With r2SCAN ΔSCF on r2SCAN+rVV10 geometries, we obtain for a C atom (in C3H9Si; bonded to 3 H and Si; one of 3 alike) of reacted SiMe3(NHSiMe3) (split into C3H10NSi (on Hf) and C3H9Si (on O)) on bare monoclinic HfO2(001) (coverage 0.95 per nm²) (remark: its lab check passed, but had no case like this; the surface is metastable, as it has a lower form; other products may be lower) a C 1s BE (vs. E_vac of the adsorbate-free surface, one-point calibration to experiment) of 289.53 eV. Calculations on a C atom (bonded to 3 C and N; one of 2 alike) of intact adsorbed Mo(NtBu)2(NMe2)2 on Ru(0001), with a quarter layer of O in hcp hollows (2×2) (coverage 0.57 per nm²) with RPBE ΔSCF on r2SCAN+rVV10 geometries (remark: its lab check passed, but had no case like this) yield an E_B(C 1s) (E_F = 0, calibrated to one experimental line) of 285.72 eV. Calculations on a C atom (in C13H17O4Zr; bonded to H, O and 2 C; one of 2 alike) of the adsorbed product of the step O-Zr(MeCp)2(OMe)* + O3 → O-Zr(MeCp)(OMe)(MeCpO3)* (earlier: Zr(MeCp)2Me(OMe) binds at O-H and loses Me as CH4) on OH-terminated α-cristobalite SiO2(101) bearing 4.9 single Si–OH groups per square nanometer (at a coverage of 0.61/nm²) with PBEsol ΔSCF on r2SCAN+rVV10 geometries (remark: its lab check passed, but had no case like this; the product may have lower forms) yield a C 1s BE (vs. E_vac of the adsorbate-free surface, one-point calibration to experiment) of 292.17 eV. With r2SCAN ΔSCF on r2SCAN+rVV10 geometries, we obtain for a C atom (bonded to 3 F, and to Mo of the surface) of intact adsorbed CF3 on clean Mo(110) (at a coverage of 0.89/nm²) (remark: its lab check passed, but had no case like this) an E_B(C 1s) (E_F = 0, calibrated to one experimental line) of 289.75 eV.